First-principles data

crystal & case & functional & remark & result \\
\hline
amorphous HfO$_{2}$ surface with an OH density of 6.7 nm⁻² & H2O adsorbed on a full inhibitor layer of iodoethane (bound by EtI → C2H5* + I*; 1.7 per nm²), supercell area of 1.19 nm² & transition-state theory on HSE06-D3(BJ)//r2SCAN+rVV10 & r2SCAN+rVV10 missed its lab check on layers' densities and losses; one patch of a glass that a learned potential made & Arrhenius activation energy of molecular desorption (250 °C) 0.61 eV; log10 of the rate constant of molecular desorption in s⁻¹ (150 °C) 8.9; log10 of the rate constant of molecular desorption in s⁻¹ (250 °C) 10.3; log10 of the rate constant of molecular desorption in s⁻¹ (350 °C) 11.2; log10 of the rate constant of molecular desorption in s⁻¹ (450 °C) 11.9 \\
bare TiN(100) & bis(acetylacetonato)dioxomolybdenum adsorbed on a full inhibitor layer of aniline (bound by aniline → C6H6N* + ½ H2; 4.5 per nm²), less one molecule per cell,, 1.78 nm² cell & transition-state theory on r2SCAN+rVV10 & not checked against measurements; it binds more strongly between the inhibitors; its electronic state is in doubt; rates may be too high at low temperature; with estimated vibrations & Arrhenius activation energy of molecular desorption (250 °C) 0.80 eV; log10 of the prefactor of molecular desorption in s⁻¹ (250 °C) 18.6; log10 of the rate constant of molecular desorption in s⁻¹ (150 °C) 9.0; log10 of the rate constant of molecular desorption in s⁻¹ (250 °C) 10.8; log10 of the rate constant of molecular desorption in s⁻¹ (350 °C) 12.1 \\
bare Ru(0001) & bis(ethylcyclopentadienyl)ruthenium adsorbed on a full inhibitor layer of benzenethiol (bound by PhSH → C6H5S* + ½ H2; 1.9 per nm²), 1.57 nm² cell & transition-state theory on r2SCAN+rVV10 & not checked against measurements; with estimated vibrations & Arrhenius activation energy of molecular desorption (250 °C) 0.69 eV; log10 of the prefactor of molecular desorption in s⁻¹ (250 °C) 18.2; log10 of the rate constant of molecular desorption in s⁻¹ (150 °C) 10.0; log10 of the rate constant of molecular desorption in s⁻¹ (250 °C) 11.6; log10 of the rate constant of molecular desorption in s⁻¹ (350 °C) 12.6 \\
methylated amorphous SiO$_{2}$ with 2.8 × 10¹⁴ Si-CH$_{3}$/cm² and 1.4 × 10¹⁴ OH/cm² (SiOCH model) & triisobutylaluminium adsorbed on a full inhibitor layer of (dimethylamino)trimethylsilane (bound by SiMe3(NMe2) + H* → SiC3H9* + C2H7N; 0.7 per nm²), supercell area of 1.45 nm² & transition-state theory on rev-vdW-DF2//r2SCAN+rVV10 & not checked against measurements; one patch of a glass that a learned potential made; the slab may have a lower form; with estimated vibrations & Arrhenius activation energy of molecular desorption (250 °C) 0.68 eV; log10 of the rate constant of molecular desorption in s⁻¹ (150 °C) 11.3; log10 of the rate constant of molecular desorption in s⁻¹ (250 °C) 12.8 \\